DFT results

formula  space group  system  method  remark  result
V₆Mo₂Mn(001) slab  C2/m, no. 12  18.9 Å thin film  DFT-PBEsol  -  mean density of states in a window of roughly ±0.2 eV centred on EF 1.030 states/eV per atom
LiCu₂Si(110) slab  Fm3̄m, no. 225  4.0 Å thin film  DFT-PBEsol  doubtful  mean density of states in a window of roughly ±0.2 eV centred on EF 0.277 states/eV per atom
Ti₃Mo₂Al(110) slab  P4/mmm, no. 123  9.1 Å thin film  SCAN+rVV10  -  mean density of states in a window of roughly ±0.2 eV centred on EF 1.087 states/eV per atom
HfFe₄Ge₂(100) slab  P4₂/mnm, no. 136  6.9 Å thin film  r²SCAN+rVV10  -  mean density of states in a window of roughly ±0.2 eV centred on EF 0.459 states/eV per atom; spin polarization near the Fermi level -38.43 %; maximum site-projected spin moment 2.974 μ_B
HfTiS₂Se₂  Pm, no. 6  -  DFT (LDA)  -  mean density of states in a window of roughly ±0.2 eV centred on EF 0.131 states/eV per atom
Ag₇Cu₂(100) slab  P1̄, no. 2  4.8 Å thin film  DFT-HSE06  doubtful: a label or description may not fit the structure that was computed  mean density of states in a window of roughly ±0.2 eV centred on EF 0.263 states/eV per atom
Mg₂AuAg  Fm3̄m, no. 225  -  r²SCAN+D3(BJ)-ATM+SOC  -  mean density of states in a window of roughly ±0.2 eV centred on EF 0.258 states/eV per atom; mean Fermi speed 12.79 10⁵ m/s
IrAg₂Zn₈(001) slab  Immm, no. 71  11.4 Å thin film  DFT-r2SCAN  doubtful  mean density of states in a window of roughly ±0.2 eV centred on EF 0.317 states/eV per atom
Pd₅Cu₄(101) slab  I4/mmm, no. 139  10.1 Å thin film  SOGGA  -  mean density of states in a window of roughly ±0.2 eV centred on EF 1.051 states/eV per atom
YScCu(110) slab  I4mm, no. 107  9.4 Å thin film  DFT-r2SCAN  -  mean density of states in a window of roughly ±0.2 eV centred on EF 1.096 states/eV per atom
Ti3Cu2Ga  P4/mmm  -  vdW-DF3-opt1  -  mean density of states in a window of roughly ±0.2 eV centred on EF 1.020 states/eV per atom
Ca3InGa  Cmcm  (001) surface, 10.5 Å film  vdW-DF-cx  -  mean density of states in a window of roughly ±0.2 eV centred on EF 0.626 states/eV per atom
Nb4AlC2P  P-6m2  (11-20) surface, 6.4 Å film  DFT-r2SCAN  -  mean density of states in a window of roughly ±0.2 eV centred on EF 0.598 states/eV per atom
Ag₂Cu₇(112̄0) slab  R3̄, no. 148  4.6 Å thin film  DFT (LDA)  doubtful  mean density of states in a window of roughly ±0.2 eV centred on EF 0.308 states/eV per atom
perovskite SrIrO₃(100) slab  -  11.2 Å thin film  DFT-r2SCAN  doubtful: the cells may differ in a second way, such as a distortion that only some of them made, so their differences needn't come from the stated change  mean density of states in a window of roughly ±0.2 eV centred on EF 0.700 states/eV per atom
Sc₂Te  -  (100) slab, thickness ≈ 8 Å, Al substituted for the outermost Sc  DFT-HSE06  -  mean density of states in a window of roughly ±0.2 eV centred on EF 0.683 states/eV per atom
PtSeTe  P2₁/m, no. 11  -  DFT-HSE06  -  mean density of states in a window of roughly ±0.2 eV centred on EF 0.241 states/eV per atom
Pd₃PtGe₂(001) slab  C2/c, no. 15  5.7 Å thin film  DFT-r2SCAN  -  mean density of states in a window of roughly ±0.2 eV centred on EF 0.484 states/eV per atom
Ru₄CoAl₅  P4/mmm, no. 123  -  DFT (LDA)  -  mean density of states in a window of roughly ±0.2 eV centred on EF 0.748 states/eV per atom
Rh₃Ga  -  (111) slab, thickness ≈ 13 Å, In substituted for the outermost Ga  rev-vdW-DF2  -  mean density of states in a window of roughly ±0.2 eV centred on EF 1.241 states/eV per atom
LaRhCuZn(112̄0) slab  R3m, no. 160  6.4 Å thin film  DFT-r2SCAN  -  mean density of states in a window of roughly ±0.2 eV centred on EF 0.477 states/eV per atom
FeCo3Pd2  P3m1  -  DFT (LDA)  -  mean density of states in a window of roughly ±0.2 eV centred on EF 1.002 states/eV per atom; spin polarization near the Fermi level -64.23 %; maximum site-projected spin moment 2.608 μ_B
Sc₃AsS₂(101̄0) slab  P3̄m1, no. 164  9.6 Å thin film  DFT-PBEsol  -  mean density of states in a window of roughly ±0.2 eV centred on EF 0.566 states/eV per atom
Zr₄CuSe₄S₄(001) slab  F4̄3m, no. 216  5.2 Å thin film  DFT-PBEsol  -  mean density of states in a window of roughly ±0.2 eV centred on EF 0.465 states/eV per atom